{"formula": "Ni2ZrAl", "sg": "Fm-3m", "case": "(111) top surface, current along [10-1], single crystal with fully diffuse surfaces", "xc": "RPBE + a Boltzmann size-effect model", "remark": "not checked against measurements; its bulk resistivity comes from a calculation that missed its lab check; the lattice has imaginary phonons at 295 K in one or more functionals", "thin-film resistivity at 295 K (5 nm thick) [μΩ cm]": 73.0, "thin-film resistivity at 295 K (10 nm thick) [μΩ cm]": 65.6, "thin-film resistivity at 295 K (20 nm thick) [μΩ cm]": 62.3}